Formula; Symmetry; Method; Result
Pd2MgSi; Cmcm; r2SCAN; "unscreened plasma energy of free electrons 4.95 eV; least unscreened plasma energy over polarisations 4.35 eV; lowest plasmon 17.13 eV; plasmonic quality −ε1/ε2 at 633 nm 0.28; sunlight absorbed by an opaque piece 40 %; daylight through a 10 nm film 27 %"
C11H8Br3HgN3O; C2/m; r²SCAN+rVV10; "energy above hull 271 meV/atom; cohesive energy 4.77 eV/atom; density 3.01 g/cm³; formation energy with spin-orbit coupling -0.110 eV/atom"